DFT results

crystal	space group	method	formation energy [eV per atom]
cadmium tetraiodomercurate (HgCdI4)	C2/m	HSE06+D3	-0.49
mercury(II) molybdate (HgMoO4)	Pmn21	r2SCAN+D4	-1.53
Y4SiAs2Br	I4/mmm	DFT-r2SCAN	-1.51
Pd2Cu3Hg4In	P4/mmm	DFT-PBEsol	-0.09
InHo3As4	Pm-3m	DFT-r2SCAN	-1.33
SnMg5Sb2	R-3m	r2SCAN+rVV10	-0.40
Al20Cr2Ca	Fd-3m	DFT-r2SCAN	-0.11
Mg2LuLiSi2	P-3m1	DFT-r2SCAN	-0.39
zirconium nitride chloride (ZrNCl)	P4/nmm	DFT-r2SCAN	-1.92
Ag2Sr3Ge2Te	P63/mmc	DFT-r2SCAN	-0.84
MoAuKO4	C2/c	r2SCAN+rVV10	-1.69
TaBiOF6	P21	DFT-r2SCAN	-3.04
GaSi6SCl	P3m1	vdW-DF-cx	-0.30
WTi2	I4/mmm	BEEF-vdW	0.06
BaRa2I3F3	Cmme	DFT-r2SCAN	-3.16
cubic CdO2	Pa-3	DFT-HSE06	-0.52
Sc2B2S	R-3m	DFT-r2SCAN	-1.32
PbSrCs2F6	Pc	DFT-r2SCAN	-3.19
Ra2CuSe	P3m1	DFT-r2SCAN	-1.04
PtRa2	P-3m1	DFT-r2SCAN	-0.64
GaTc6Ta	I4/mmm	DFT-r2SCAN	-0.07
Na3Li2Ca3N2	P-4m2	DFT-r2SCAN	-0.43
Lu4Na7Rb5F24	P1	DFT-r2SCAN	-3.53
Mg2SnGeP4	I-4	DFT (LDA)	-0.30
Mo3TiRb2O12	R32	DFT-r2SCAN	-2.39
W7Ba5Na4O28	P2	DFT-r2SCAN	-2.65
Li2IrC	P6/mmm	r2SCAN+rVV10	0.17
BeLiKF4	R3	r2SCAN+rVV10	-3.33
thorium diselenide (ThSe2)	Amm2	rev-vdW-DF2	-1.76
YCH	C2/m	DFT-r2SCAN	-0.60
Pd3Ni3Ge2As	P-62m	DFT (LDA)	-0.46
AuK2	Fd-3m	DFT-PBE	-0.19